Simulation summary

Hf4Zr3IrSi8 [Pm] was studied in AM05 (remark: doubtful: it includes the strain energy of another functional's geometry), where its formation energy per atom equals -0.85 eV per atom.

ordered SnWS2Te1.5Se0.5 [#156] was studied in rVV10, where its formation energy per atom equals -0.19 eV per atom.

Within DFT (PBEsol), Ag5Mg3 [#21] is found to have a formation energy per atom of -0.20 eV per atom.

Within DFT (PBE), ordered Sc0.5Al0.5N [#59] (remark: doubtful: it includes the strain energy of another functional's geometry) is found to have a formation energy per atom of -1.45 eV per atom.

Within DFT-LDA, galena (PbS) is found to have a formation energy per atom of -0.62 eV per atom. Experiment gives it a formation enthalpy of -100 kJ/mol (298 K).

Within LAK, KCsSiF6 [#216] is found to have a formation energy per atom of -3.41 eV per atom.

Within DFT (PBEsol), Ca3NAs [Pnma] is found to have a formation energy per atom of -1.18 eV per atom.

Within PET-OMat-S+D3(BJ) (machine-learned potential), Na2S3 [#36] is found to have a formation energy per atom of -0.82 eV per atom. Experiment gives Na2S3 (phase not stated) a formation enthalpy of -103.4 kcal/mol (298 K).

Within DFT-LDA, ordered Sc0.25In0.25Al0.5N [#156] (remark: doubtful: it includes the strain energy of another functional's geometry) is found to have a formation energy per atom of -1.31 eV per atom.

Within MACE-MPA-0 (machine-learned potential), SnZnO3 [#155] is found to have a formation energy per atom of -1.66 eV per atom.

Ni7Zr2Hf2Ge6 [#69] was studied in r2SCAN meta-GGA (remark: doubtful: it includes the strain energy of another functional's geometry), where its formation energy per atom equals -0.61 eV per atom.

ZrCdAu6Se4S2 [#1] was studied in DFT (PBEsol), where its formation energy per atom equals -0.25 eV per atom.

Within DFT (PBE), ordered YZn0.5Hg0.5 [#225] is found to have a formation energy per atom of -0.43 eV per atom.

Within DFT-LDA, PtPdSTe [#160] (remark: doubtful: it includes the strain energy of another functional's geometry) is found to have a formation energy per atom of -0.31 eV per atom.

Within MACE-MPA-0 (machine-learned potential), NiSe [#129] (remark: doubtful: it includes the strain energy of another functional's geometry) is found to have a formation energy per atom of -0.21 eV per atom. Experiment gives NiSe (phase not stated) a formation enthalpy of -74.9 kJ/mol (298 K).

alpha-Al2O3 [#167] was studied in DFT (PBE) (remark: doubtful: it includes the strain energy of another functional's geometry), where its formation energy per atom equals -2.93 eV per atom. When Al2O3 (R-3c) is measured, the formation enthalpy is -1675.7 kJ/mol (α).

Within DFT (PBEsol), AlAg2F5 [#123] is found to have a formation energy per atom of -2.16 eV per atom.

Zn3CdMg2O6 [#146] was studied in r2SCAN+rVV10, where its formation energy per atom equals -1.99 eV per atom.

LaBr2Cl [#6] was studied in PET-OMat-S (machine-learned potential), where its formation energy per atom equals -2.33 eV per atom.

Within DFT (PBE), ordered Ba1.5Sr0.5CaMoO6 [#115] is found to have a formation energy per atom of -2.70 eV per atom.

ScAlO3 [R3c] was studied in SevenNet-l3i5 (machine-learned potential), where its formation energy per atom equals -3.23 eV per atom.

Within PET-OMat-S (machine-learned potential), PtRh3 [#221] is found to have a formation energy per atom of -0.02 eV per atom.

Within PBE+D4, dolomite (MgCaC2O6) (remark: doubtful: it includes the strain energy of another functional's geometry) is found to have a formation energy per atom of -2.29 eV per atom. As measured, it has a formation enthalpy of -556 kcal/mol (298 K).

Within PET-OMAD-S (machine-learned potential), RuGe [#221] is found to have a formation energy per atom of -0.31 eV per atom.

Within r2SCAN meta-GGA, FeB-type TiSi [Pnma] is found to have a formation energy per atom of -0.80 eV per atom. Experimentally, it has a formation enthalpy of -39.2 kcal/mol, or -0.85 eV/atom (orthorhombic).

β-brass (ZnCu) was studied in DFT (PBE), where its formation energy per atom equals -0.08 eV per atom. In the lab, ZnCu (Pm-3m) shows a formation enthalpy of -23.45 kJ/mol (β′, 298 K).

Within revTPSS, ordered Mg0.75Zn0.25O [#65] (remark: doubtful: it includes the strain energy of another functional's geometry) is found to have a formation energy per atom of -2.43 eV per atom.

Within PET-OMAD-S (machine-learned potential), ordered HgAl1.5In0.5Se4 [#5] is found to have a formation energy per atom of -0.61 eV per atom.

Within r2SCAN meta-GGA, Nb6B3C [Amm2] is found to have a formation energy per atom of -0.62 eV per atom.

Within DFT-LDA, LaNi2SnSi [I4mm] (remark: doubtful: it includes the strain energy of another functional's geometry) is found to have a formation energy per atom of -0.66 eV per atom.

Within DFT (PBE), SnPb5S4Se2 [Cmmm] is found to have a formation energy per atom of -0.54 eV per atom.

ordered GaAs0.5Sb0.5 [#156] was studied in DFT (PBEsol), where its formation energy per atom equals -0.18 eV per atom.